Computed values

Formula, Symmetry, System, Functional, Result
intermetallic TiTaMoIr, "F-43m, cubic", -, r²SCAN, lattice parameter along the a axis 6.306 Å; volumetric mass density 13.69 g/cm³; average nearest-neighbor distance 2.731 Å; minimum distance between any two atoms 2.731 Å
VOF2, P21/c, "Cl substituting for O, 1 in 8", r²SCAN, lattice parameter along the a axis 5.302 Å; lattice constant b 5.141 Å; cell length c 7.619 Å; d_avg (doped site to nearest atom) 2.382 Å; ΔV/V (per-atom volumes) 5.284 %